crystal, method, remark, result
Ge substitutional at the Se site of freestanding single-layer 1T-PtSe₂, r2SCAN+rVV10, "a lower bound, as the guest's own compounds aren't counted; not checked against measurements", "E_form of the neutral defect, Pt-rich, Ge reference: diamond-structure bulk 0.77 eV; E_form of the neutral defect, Se-rich, Ge reference: diamond-structure bulk 1.30 eV"
vacancy of S in free-standing monolayer MoSSe (Janus 2H), rev-vdW-DF2, not checked against measurements, formation enthalpy of the neutral defect relative to α-S 3.05 eV
P substitutional at the S site of freestanding single-layer 1T-SnS₂, rev-vdW-DF2, not checked against measurements, formation energy when neutral (from black P and α-S) 2.24 eV
Fe on Hf's site in free-standing monolayer 1T-HfS2, HSE06, "a hybrid suits the metal reservoir poorly; a lower bound, as the guest's own compounds aren't counted; not checked against measurements", formation energy at q = 0 under hafnium-rich conditions with body-centered cubic iron as the Fe source 5.16 eV; formation energy at q = 0 under sulfur-rich conditions with body-centered cubic iron as the Fe source -0.15 eV
In on Mo's site in free-standing monolayer 2H-MoS2, HSE06, not checked against measurements, formation energy when neutral (from solid In and bcc Mo) 5.67 eV
substitutional C on the Se site in freestanding GaSe monolayer, HSE06, not checked against measurements, formation energy when neutral (from graphite and solid Se) 4.44 eV
Mn_Mo–V_Se complex in free-standing monolayer 2H-MoSe₂, rev-vdW-DF2, "its spin or shape changed in this method; a lower bound, as the guest's own compounds aren't counted; not checked against measurements", "formation enthalpy of the neutral defect, ΔH_f(q = 0), Mo-rich, Mn chemical potential set by α-Mn 2.59 eV; formation enthalpy of the neutral defect, ΔH_f(q = 0), Se-rich, Mn chemical potential set by α-Mn 1.67 eV"
substitutional Cl at the S site in a freestanding 2H-WS₂ monolayer under a tensile biaxial strain of 4%, HSE06, depends on the cell's size; not checked against measurements, "formation energy for q = 0, chemical potentials from Cl₂ gas and α-S 1.53 eV"